Simulation summary

With PET-OMat-S+D3(BJ) (machine-learned potential), we obtain for VI2 (P-3m1) a polycrystalline shear modulus in the Voigt-Reuss-Hill approximation of 14.96 GPa, a VRH-averaged elastic modulus E of 36.96 GPa, a C11 of 66.13 GPa, a C12 of 15.61 GPa, a C13 of 10.25 GPa and a C33 of 26.54 GPa.
With vdW-DF2, we obtain for tetragonal ordered Sn₀.₅Ge₀.₂₅Si₀.₂₅ (P-4m2, no. 115) a polycrystalline shear modulus in the Voigt-Reuss-Hill approximation of 25.64 GPa, a VRH-averaged elastic modulus E of 61.69 GPa, a C11 of 71.16 GPa, a C12 of 10.78 GPa, a C13 of 21.84 GPa and a C33 of 60.52 GPa.
With MACE-MPA-0 (machine-learned potential), we obtain for monoclinic IrO₈Ru₃ (C2/m, no. 12) a polycrystalline shear modulus in the Voigt-Reuss-Hill approximation of 78.33 GPa, a VRH-averaged elastic modulus E of 211.9 GPa, a Voigt-Reuss-Hill Poisson ratio ν_VRH of 0.352, a longitudinal wave speed cL in a polycrystal of 6.619 km/s, a transverse sound velocity vt of the polycrystalline aggregate of 3.160 km/s and a θD from elastic constants of 475.8 K.
Calculations on monoclinic ordered Sn₀.₂₅Ge₀.₃₇₅Si₀.₃₇₅ (Cm, no. 8) with MACE-MPA-0 (machine-learned potential) yield a polycrystalline shear modulus in the Voigt-Reuss-Hill approximation of 29.33 GPa, a VRH-averaged elastic modulus E of 76.48 GPa, a Voigt-Reuss-Hill Poisson ratio ν_VRH of 0.304, an empirical Vickers hardness estimate of 4.429 GPa, a longitudinal wave speed cL in a polycrystal of 4.793 km/s and a transverse sound velocity vt of the polycrystalline aggregate of 2.545 km/s.
Calculations on rhombohedral ordered Al₀.₅In₁.₅O₃ (R3, no. 146) with SevenNet-0+D3(BJ) (machine-learned potential) yield a polycrystalline shear modulus in the Voigt-Reuss-Hill approximation of 66.16 GPa, a VRH-averaged elastic modulus E of 175.2 GPa, a C11 of 288.7 GPa, a C12 of 147.5 GPa, a C13 of 109.0 GPa and a C33 of 212.6 GPa.
With GFN1-xTB (tight binding), we obtain for Ga5AlAs6 (R3) a polycrystalline shear modulus in the Voigt-Reuss-Hill approximation of 29.21 GPa, a VRH-averaged elastic modulus E of 74.44 GPa, a C11 of 98.60 GPa, a C12 of 38.47 GPa, a C13 of 25.68 GPa and a C33 of 117.7 GPa.
Calculations on rhombohedral lithium tetrafluoroantimonate(III) (R-3m, no. 166) with SevenNet-0 (machine-learned potential) yield a polycrystalline shear modulus in the Voigt-Reuss-Hill approximation of 16.52 GPa, a VRH-averaged elastic modulus E of 43.82 GPa, a C11 of 92.86 GPa, a C12 of 47.29 GPa, a C13 of 26.42 GPa and a C33 of 40.00 GPa.
With rSCAN, we obtain for simple cubic germanium (remark: doubtful: the k-mesh, or the interpolation on it, may be too coarse) a polycrystalline shear modulus in the Voigt-Reuss-Hill approximation of 31.70 GPa, a VRH-averaged elastic modulus E of 83.75 GPa, a C11 of 174.5 GPa and a C12 of 29.74 GPa. In the lab, Ge (Fd-3m) shows a shear modulus of 54.8 GPa and a Young's modulus of 130 GPa.
With PET-OMat-S (machine-learned potential), we obtain for orthorhombic CHf₄N₂ (Cmme, no. 67) a polycrystalline shear modulus in the Voigt-Reuss-Hill approximation of 127.9 GPa, a VRH-averaged elastic modulus E of 319.8 GPa, a highest phonon frequency at q = 0 for the cell used in the calculation of 629.9 cm-1 and a ΔE relative to the I-4m2 configuration of 7.357 meV per atom.
With PBE+SOC, we obtain for cubic perovskite cesium trifluorostannate a polycrystalline shear modulus in the Voigt-Reuss-Hill approximation of 16.56 GPa, a VRH-averaged elastic modulus E of 43.80 GPa, a C11 of 75.17 GPa, a C12 of 23.96 GPa and a C44 of 12.29 GPa.
With PET-MAD-S 1.6+D3(BJ) (machine-learned potential), we obtain for alpha-caesium tin iodide (Pm-3m, no. 221) a polycrystalline shear modulus in the Voigt-Reuss-Hill approximation of 8.56 GPa, a VRH-averaged elastic modulus E of 21.85 GPa, a C11 of 39.42 GPa, a C12 of 4.75 GPa, a C44 of 5.11 GPa and a Voigt-Reuss-Hill Poisson ratio ν_VRH of 0.277.
With PET-MAD-S 1.6 (machine-learned potential), we obtain for cubic AuF₃Mg (Pm-3m, no. 221) a polycrystalline shear modulus in the Voigt-Reuss-Hill approximation of 38.46 GPa, a VRH-averaged elastic modulus E of 102.3 GPa, a C11 of 166.1 GPa, a C12 of 67.86 GPa, a C44 of 32.63 GPa and a Voigt-Reuss-Hill Poisson ratio ν_VRH of 0.331.
With PBE, we obtain for zinc-blende gallium monoarsenide (F-43m, no. 216) a polycrystalline shear modulus in the Voigt-Reuss-Hill approximation of 39.66 GPa, a VRH-averaged elastic modulus E of 98.13 GPa and an energy relative to wurtzite of -12.22 meV per atom. When it is measured, the shear modulus is 47 GPa (polycrystal, 298 K) and the Young's modulus is 120 GPa (zincblende).
With PBEsol, we obtain for hexagonal cadmium(II) telluride a polycrystalline shear modulus in the Voigt-Reuss-Hill approximation of 13.81 GPa, a VRH-averaged elastic modulus E of 37.33 GPa, a C11 of 61.13 GPa, a C12 of 35.11 GPa and a C13 of 28.18 GPa. As measured, CdTe (F-43m) has a shear modulus of 13.9 GPa (polycrystal). As measured, CdTe (zincblende, F-43m) has a Young's modulus of 37 GPa.
Calculations on tetragonal AlCoTi₂ (P4/mmm, no. 123) with MACE-MPA-0 (machine-learned potential) yield a polycrystalline shear modulus in the Voigt-Reuss-Hill approximation of 42.51 GPa, a VRH-averaged elastic modulus E of 115.7 GPa, a C11 of 176.4 GPa, a C12 of 90.79 GPa, a C13 of 144.8 GPa and a C33 of 198.3 GPa.
With PET-OMat-S (machine-learned potential), we obtain for NiCu2AuSn2 (I4mm) a polycrystalline shear modulus in the Voigt-Reuss-Hill approximation of 33.39 GPa, a VRH-averaged elastic modulus E of 90.23 GPa, a C11 of 128.0 GPa, a C12 of 79.99 GPa, a C13 of 91.71 GPa and a C33 of 127.5 GPa.